compound; space group; system; theory; volume change [%]
tetragonal RuCoNiSi₆; I4mm, no. 107; at 6 GPa; r²SCAN; -2.941
wurtzite LiCl; -; at 1 GPa; GGA-PBE; -3.688
CdI2-type SnSe₂; -; at 6 GPa; PBE+D3(BJ); -11.82
trigonal Hf₃Mo₃C₂N₄; P3̄m1, no. 164; at 20 GPa; r²SCAN; -6.234
In2GaAlN4; P3m1; at 9 GPa; GGA-PBE; -5.374
tetragonal PbSnSeTe; P4/mmm, no. 123; at 1 GPa; LDA; -1.788
tetragonal LiAlSn₂P₄; I4̄, no. 82; at 6 GPa; GGA-PBE; -8.578
CdSnSSe; P4/mmm; at 1 GPa; GGA-PBE; -1.659
rhombohedral SrSnS₃; R3m, no. 160; at 6 GPa; rev-vdW-DF2; -8.698
trigonal Cd₅HgSe₆; P3̄m1, no. 164; at 0.5 GPa; GGA-PBEsol; -0.680
Co3NiSi8; R-3m; at 5 GPa; GGA-PBE; -2.712
tetragonal SrCuHfO₄; I4mm, no. 107; at 5 GPa; GGA-PBEsol; -3.058